* Li-Ag-Sn compound Li$_{2}$AgSn (#216): SCAN electronic density of states near the Fermi level (within about 0.4 eV) 0.255 states/eV per atom
* manganese nickel oxide MnNiO$_{2}$ (#123), (110)-oriented surface, 6.5 Å thin film: PET-OMat-S (machine-learned potential) (remark: not the ground state) specific surface energy 0.63 J m-2
* indium aluminum phosphide InAlP$_{2}$ (#160), (11$\bar{2}$0)-oriented surface, 9.9 Å thin film: LDA valence band maximum below the vacuum level 5.59 eV
* Zn-Pb compound ZnPb (#221), (110)-oriented surface, 10.4 Å thin film: WC electronic density of states near the Fermi level (within about 0.2 eV) 0.471 states/eV per atom
* B33 ZrNi (Cmcm), (001) surface, 8.1 Å film: PBEsol electronic density of states near the Fermi level (within about 0.2 eV) 0.935 states/eV per atom
* (010) monoclinic Cd₃SSeTe surface (Cm), slab thickness = 4.4 Å: PBE mean nearest-neighbor separation 2.565 Å, slab thickness between the outermost nuclei 3.241 Å, smallest interatomic separation 2.486 Å
* cadmium manganese telluride CdMnTe$_{2}$ (#156), (11$\bar{2}$0)-oriented surface, 4.5 Å thin film: PBEsol (remark: not the ground state) largest single-site spin moment (m$_{max}$) 4.272 μB
* bcc Au, Mn at a substitutional site, 1 of 32 replaced: PBEsol electronic density of states near the Fermi level (within about 0.4 eV) 0.476 states/eV per atom
* löllingite-type RuAs$_{2}$, substitutional Ir impurity at the Ru site, 1 of 8 replaced: AM05+U (remark: doubtful) total spin moment per cell 0.267 μB, largest single-site spin moment (m$_{max}$) 0.052 μB
* gallium aluminum sulfide GaAlS$_{3}$ (#12), (100)-oriented surface, 22.7 Å thin film: HSE06@PBE valence band maximum below the vacuum level 6.75 eV
* SnGeSSe$_{3}$, substitutional Al impurity at the Ge site in a sheet, dopant: Al, 16.7%: r²SCAN (remark: doubtful) work function 6.20 eV
* WC-type TaC (#187): LDA electronic density of states near the Fermi level (within about 0.4 eV) 0.718 states/eV per atom, largest normal-mode wavenumber at the simulation cell's Brillouin-zone center 551.2 1/cm
* Fe$_{4}$SbAs (#99): PBEsol unit-cell edge length a 3.730 Å, c-axis length 5.865 Å, ρ$_{calc}$ 8.551 g cm⁻³, mean nearest-neighbor separation 2.451 Å, average distance d$_{avg}$ from Sb to the 9 nearest atoms 2.599 Å
* Ru2CuAg (P2/m): AM05 atomic volume 13.6 Å³ per atom
* zirconium oxide ZrO$_{2}$ (#29), (010)-oriented surface, 5.1 Å thin film: PBE E$_{vac}$ − E$_{CBM}$ 3.94 eV; vs lab value: ZrO2 (phase not stated): electron affinity = 2.5 eV
* copper indium hafnium oxide CuInHfO$_{4}$ (#74): LDA (remark: doubtful: a reported test of magnetic order or of stability may not show what is said of it) atomic volume 11.7 Å³ per atom
* Mo$_{4}$Se$_{3}$STe$_{4}$, two-dimensional (2D) nanosheet: PBE+SOC (remark: doubtful) valence band maximum below the vacuum level 4.66 eV
* In$_{2}$Ga$_{4}$P$_{3}$Sb$_{3}$ (#25), substitutional Cd impurity at the In site, 1 of 4 replaced: r²SCAN ΔE$_{sub}$ 0.32 eV
* magnesium manganese zinc chloride MgMnZn$_{2}$Cl$_{8}$, two-dimensional (2D) nanosheet: PBEsol E$_{vac}$ − E$_{CBM}$ 4.36 eV
* InAlNSb (#160): LDA ΔE$_{f}$ -0.09 eV per atom
* Pt-Cd-Zn compound Pt$_{2}$CdZn, (110) surface slab, approximately 8 Å thick: PBEsol electronic density of states near the Fermi level (within about 0.2 eV) 0.357 states/eV per atom
* W$_{3}$MoS$_{5}$Se$_{3}$ (#156), neutral Se-on-W antisite defect (site 2 of 3), 36-atom supercell: PBE+D3(BJ) average outward relaxation of the first-neighbor shell around the defect 0.122 Å, largest atomic shift in the host crystal 0.201 Å
* chromium molybdenum boride CrMo$_{2}$B$_{12}$ (#71): PBEsol calculated bandgap energy 0.00 eV
* baddeleyite-type HfO$_{2}$ (001) surface, 13.2 Å thin film: r²SCAN+SOC (remark: doubtful: it includes the strain energy of another functional's geometry) specific surface energy 1.73 J m-2